Calculated properties

MS-B86bl gives a neutral zinc-on-silicon antisite defect (Zn(Si)) in AlCaSiZn2 (I-4m2) (25-atom supercell) a density of states within about 0.4 eV of the Fermi level of 0.256 states/eV per atom.

DFT (PBEsol) predicts that BeCd4SSe4 (R3m) has a formation energy of -0.6 eV per atom.

MACE-MPA-0 (machine-learned potential) gives the (100) surface of CuNiO2 (C2/m) (9.7 Å film) a surface energy of 0.8 J/m².

CAM-B3LYP gives a neutral Cs vacancy in Cs2MgCrH6 (P-3m1) (30-atom cell) a calculated widest gap near the Fermi level of 3.057 eV, a calculated gap between filled and empty levels of 0.000 eV, a net spin moment of the cell of 7 μB and a largest spin moment on one atom of 2.352 μB.

DFT-LDA gives the (11-20) facet of AlCoRhRu (P3m1) (t_film = 4.1 Å) a work function of 4.6 eV.

DFT (PBEsol) gives a neutral Si vacancy in Hf4SiN2 (Cmcm) (42-atom cell) a density of states within about 0.4 eV of the Fermi level of 0.382 states/eV per atom.

r2SCAN meta-GGA predicts that the neutral potassium vacancy (V(K)) in β1-F6K2Th (27-atom supercell) has a net spin moment of the cell of 1 μB and a largest spin moment on one atom of 0.173 μB.

DFT (PBEsol) gives a silver substitutional on manganese (Ag(Mn)) in MnO (R-3m) (-3.6% (0001) epitaxial strain, dopant fraction 1/14) a substitution energy of 1.5 eV.

MS2 predicts that C2CsPtRb (P3m1) (remark: doubtful: it includes the strain energy of another functional's geometry) has a formation energy of 0.0 eV per atom.

r2SCAN+D3(BJ) predicts that a sulfur substitutional on oxygen (S(O)) in O2V(R) (1 in every 16 substituted) has a density of states within about 0.4 eV of the Fermi level of 0.237 states/eV per atom, a spin polarisation near the Fermi level of 98.48 %, a net spin moment of the cell of 8 μB and a largest spin moment on one atom of 1.122 μB.

r2SCAN meta-GGA gives a neutral zirconium-on-hafnium antisite defect (Zr(Hf)) in C4Hf3Zr (Pm-3m) (64-atom supercell) a mean outward shift of the defect site's first shell of neighbours of 0.014 Å and a largest shift of a host atom of 0.014 Å.

DFT (PBEsol) predicts that the neutral copper vacancy (V(Cu)) (site 1 of 2) in Al2CuY (C2/m) (36-atom supercell, elemental reference states) has a formation energy of 1.8 eV.

HSE06 hybrid DFT predicts that a slab model of the (100) surface of MoTa4 (film thickness ~11 Å, {210}-oriented with respect to the parent cubic axes, Zr in place of the outermost Ta) has a density of states within about 0.2 eV of the Fermi level of 0.896 states/eV per atom.

BEEF-vdW gives the (110) facet of orthorhombic GeNi (Pnma) (t_film = 5.8 Å) a work function of 4.7 eV.

r2SCAN meta-GGA gives Fe8Pt (I4/mmm) a formation energy of -0.1 eV per atom.

DFT (PBEsol) gives the (10-10) facet of AsMnNb (P-62m) (t_film = 5.6 Å) (remark: not the ground state) a density of states within about 0.2 eV of the Fermi level of 0.829 states/eV per atom, a spin polarisation near the Fermi level of -5.99 % and a largest spin moment on one atom of 3.075 μB.

HISS gives RuTi2 (Cmcm) a density of states within about 0.2 eV of the Fermi level of 0.535 states/eV per atom.

DD-r2SCANH gives chalcopyrite CuGaS2 a calculated widest gap near the Fermi level of 2.244 eV and a calculated gap between filled and empty levels of 2.244 eV. Measurements on it find a band gap of 2.33 eV.

DFT-LDA gives Al2Hf3Ti3 (Pmmm) a density of states within about 0.4 eV of the Fermi level of 1.010 states/eV per atom.

PBEsol+DMFT predicts that a bismuth substitutional on tin (Bi(Sn)) in NbS10Sn2V2 (P-3m1) (1 in every 6 substituted) has a largest lasting moment of a d shell in the paramagnet of 1.176 μB and a largest instantaneous moment of a d shell of 2.030 μB.

DFT (PBEsol) predicts that a neutral B vacancy in Sc2Co6B (Fm-3m) (36-atom cell) has a mean outward shift of the defect site's first shell of neighbours of -0.181 Å and a largest shift of a host atom of 0.181 Å.

r2SCAN meta-GGA gives AuLa2Rh2 (P4/mbm) a lattice constant a of 7.509 Å, a lattice constant c of 3.947 Å, a density of 10.15 g/cm³, a mean distance to the nearest neighbour of 2.843 Å and a shortest distance between two atoms of 2.815 Å.

DFT (PBEsol) gives a slab model of the (110) surface of BaZn (around 11 Å in thickness) a density of states within about 0.2 eV of the Fermi level of 0.878 states/eV per atom.

HSE06 hybrid DFT gives the (11-20) facet of Ca2Si2SrZn2 (R-3m) (t_film = 8.3 Å) a work function of 3.1 eV.